When LiIn4As3 (space group R-3m) (start: HSE06) is calculated with G0W0 from HSE06 with spin-orbit coupling, the energy margin of the class assignment at the G0W0 level is 0.16 eV, the signed inversion gap at the G0W0 level (negative when bands are inverted) is -0.16 eV and the lasting inversion energy from one-shot GW is -0.16 eV.
When InSn3Sb (space group R-3m) (start: HSE06) is calculated with G0W0 from HSE06 with spin-orbit coupling, the energy margin of the class assignment at the G0W0 level is 0.13 eV, the signed inversion gap at the G0W0 level (negative when bands are inverted) is -0.37 eV and the lasting inversion energy from one-shot GW is 0.00 eV.
When Pb2PoS (space group R-3m, no. 166) (start: HSE06) is calculated with G0W0 from HSE06 with spin-orbit coupling, the energy margin of the class assignment at the G0W0 level is 0.38 eV, the signed inversion gap at the G0W0 level (negative when bands are inverted) is -0.40 eV and the lasting inversion energy from one-shot GW is -0.38 eV.
We ran G0W0 from HSE06 with spin-orbit coupling on CaSn3Se4 (space group Pm-3m, no. 221) (start: HSE06) and found that its energy margin of the class assignment at the G0W0 level is 0.09 eV.
When MgWB4 (space group P6/mmm, no. 191) is calculated with G0W0 from HSE06 with spin-orbit coupling, the energy margin of the class assignment at the G0W0 level is 0.21 eV.
We ran G0W0 from HSE06 with spin-orbit coupling on BeIn2GeSb4 (space group I-4, no. 82) (start: HSE06) and found that its energy margin of the class assignment at the G0W0 level is 0.60 eV and its signed inversion gap at the G0W0 level (negative when bands are inverted) is 0.60 eV.
When CaPb3OSe3 (space group P4/mmm, no. 123) (start: HSE06) is calculated with G0W0 from HSE06 with spin-orbit coupling, the energy margin of the class assignment at the G0W0 level is 0.35 eV, the signed inversion gap at the G0W0 level (negative when bands are inverted) is -0.36 eV and the lasting inversion energy from one-shot GW is -0.35 eV.
When AgGa4SnSb3 (space group P-43m) (start: HSE06) is calculated with G0W0 from HSE06 with spin-orbit coupling, the energy margin of the class assignment at the G0W0 level is 0.66 eV, the signed inversion gap at the G0W0 level (negative when bands are inverted) is -1.20 eV and the lasting inversion energy from one-shot GW is -0.66 eV.
When BaMg3Cd2Bi4 (space group P-3m1) (start: HSE06) is calculated with G0W0 from HSE06 with spin-orbit coupling, the energy margin of the class assignment at the G0W0 level is 0.09 eV, the signed inversion gap at the G0W0 level (negative when bands are inverted) is -0.41 eV and the lasting inversion energy from one-shot GW is 0.00 eV.
We ran G0W0 from HSE06 with spin-orbit coupling on Rh3Ge7 (space group Im-3m, no. 229) (start: HSE06) and found that its energy margin of the class assignment at the G0W0 level is 0.65 eV, its signed inversion gap at the G0W0 level (negative when bands are inverted) is -0.65 eV and its lasting inversion energy from one-shot GW is -0.65 eV.
When NaLiHgGe (space group P2_1/m, no. 11) (start: HSE06) is calculated with G0W0 from HSE06 with spin-orbit coupling, the energy margin of the class assignment at the G0W0 level is 0.50 eV, the signed inversion gap at the G0W0 level (negative when bands are inverted) is -0.69 eV and the lasting inversion energy from one-shot GW is -0.50 eV.
When CaPb2SnTe4 (space group P4/mmm, no. 123) (start: HSE06) is calculated with G0W0 from HSE06 with spin-orbit coupling, the energy margin of the class assignment at the G0W0 level is 0.02 eV, the signed inversion gap at the G0W0 level (negative when bands are inverted) is 0.02 eV and the lasting inversion energy from one-shot GW is 0.02 eV.
We ran G0W0 from HSE06 with spin-orbit coupling on Mg3W7N12 (space group P-31m, no. 162) (start: HSE06) and found that its energy margin of the class assignment at the G0W0 level is 0.04 eV and its signed inversion gap at the G0W0 level (negative when bands are inverted) is -0.04 eV.
We ran G0W0 from HSE06 with spin-orbit coupling on SbAs (space group R-3m, no. 166) (start: HSE06) and found that its energy margin of the class assignment at the G0W0 level is 0.39 eV, its signed inversion gap at the G0W0 level (negative when bands are inverted) is -1.97 eV and its lasting inversion energy from one-shot GW is -0.39 eV.
We ran G0W0 from HSE06 with spin-orbit coupling on CaMg3Cd2Bi4 (space group P2/m, no. 10) (start: HSE06) and found that its energy margin of the class assignment at the G0W0 level is 0.63 eV, its signed inversion gap at the G0W0 level (negative when bands are inverted) is -0.80 eV and its lasting inversion energy from one-shot GW is -0.63 eV.
We ran G0W0 from HSE06 with spin-orbit coupling on BiAs (space group R-3m) (start: HSE06) and found that its energy margin of the class assignment at the G0W0 level is 0.59 eV, its signed inversion gap at the G0W0 level (negative when bands are inverted) is -1.87 eV and its lasting inversion energy from one-shot GW is -0.59 eV.